Calculated properties

crystal; space group; case; method; remark; result
PTeSe3; P2_1/m, monoclinic; at 6 GPa; GGA-PBEsol; doubtful; density of states N(E) averaged over approximately EF ± 0.2 eV 0.451 states/eV per atom
TaWTi3C5; R3m; on the lattice of ZrWTi3C5; r²SCAN; -; density of states N(E) averaged over approximately EF ± 0.2 eV 0.305 states/eV per atom
W2Co3Ag3; Amm2; +2.25% shear strain between [100] and [001]; r²SCAN; -; "density of states N(E) averaged over approximately EF ± 0.2 eV 0.969 states/eV per atom; ΔE vs. the undeformed cell 1.167 meV atom⁻¹; stress in shear 1.156 GPa"
Ba2IrPtIn4; Amm2, orthorhombic; +2% uniaxial strain along [010]; GGA-PBEsol; -; "density of states N(E) averaged over approximately EF ± 0.2 eV 0.378 states/eV per atom; ΔE vs. the undeformed cell 2.212 meV atom⁻¹; uniaxial stress (+ tensile, − compressive) 1.260 GPa"
Rh3AgCu2Al2; Pmmm; -0.8% uniaxial strain along [010]; r²SCAN; -; "density of states N(E) averaged over approximately EF ± 0.2 eV 0.343 states/eV per atom; ΔE vs. the undeformed cell 0.604 meV atom⁻¹; uniaxial stress (+ tensile, − compressive) -1.856 GPa"
Sc6ZrTiO2; Cm, monoclinic; on the lattice of Sc6HfZrO2; r²SCAN; -; "density of states N(E) averaged over approximately EF ± 0.2 eV 1.123 states/eV per atom; G_VRH 46.50 GPa; Young's modulus (Voigt–Reuss–Hill average) 117.4 GPa; ν (Hill average) 0.262; aggregate compressional wave velocity VP 6.123 km/s; transverse elastic wave velocity in the polycrystal 3.478 km/s"
Ba2CuOsO6; I4/m, tetragonal; -4.5% biaxial strain in the (001) plane; r²SCAN; -; "density of states N(E) averaged over approximately EF ± 0.2 eV 0.535 states/eV per atom; spin polarization near EF 59.62 %; largest atomic spin magnetic moment 1.047 μ_B"
La2NiAl4Ge2; I4/mmm, tetragonal; +2.4% biaxial strain in the (100) plane; HSE; -; density of states N(E) averaged over approximately EF ± 0.2 eV 0.355 states/eV per atom
ZnMn2CrO6; R3, rhombohedral; -0.75% biaxial strain in the (0001) plane; SOGGA11; doubtful: the average over energy may be far from the value at the Fermi level itself, and can even change the other way; "density of states N(E) averaged over approximately EF ± 0.2 eV 0.326 states/eV per atom; spin polarization near EF 68.39 %"
Nb6FeSb2; P-62m, hexagonal; -; r²SCAN+rVV10; -; density of states N(E) averaged over approximately EF ± 0.2 eV 0.661 states/eV per atom
Ti3Fe2Pd; P4/mmm; -; r²SCAN; -; density of states N(E) averaged over approximately EF ± 0.2 eV 0.560 states/eV per atom
AgCuNiSn; Pmmm, orthorhombic; -; vdW-DF2; -; "density of states N(E) averaged over approximately EF ± 0.2 eV 0.435 states/eV per atom; mean magnitude of the group velocity on the Fermi surface 6.966 10⁵ m/s"
Cu3Fe2Co; Pm, monoclinic; at 2 GPa; r²SCAN; -; "density of states N(E) averaged over approximately EF ± 0.2 eV 0.527 states/eV per atom; spin polarization near EF -43.83 %; largest atomic spin magnetic moment 2.755 μ_B"
ZrRhPdAg; Pmmm, orthorhombic; on the lattice of ZrRhPdCu; WC; -; "density of states N(E) averaged over approximately EF ± 0.2 eV 0.192 states/eV per atom; mean magnitude of the group velocity on the Fermi surface 4.168 10⁵ m/s"
Fe5Pb; P-3m1, trigonal; spins ferromagnetic; LDA; -; "density of states N(E) averaged over approximately EF ± 0.2 eV 0.711 states/eV per atom; spin polarization near EF -22.48 %; largest atomic spin magnetic moment 2.448 μ_B"
Ti4CrN4; I4/m, tetragonal; +3.6% biaxial strain in the (001) plane; GGA-PBEsol; -; "density of states N(E) averaged over approximately EF ± 0.2 eV 0.523 states/eV per atom; spin polarization near EF -26.04 %; largest atomic spin magnetic moment 1.459 μ_B; ΔE vs. the undeformed cell 39.77 meV atom⁻¹; average in-plane stress (σxx + σyy)/2 (tensile > 0) 13.92 GPa"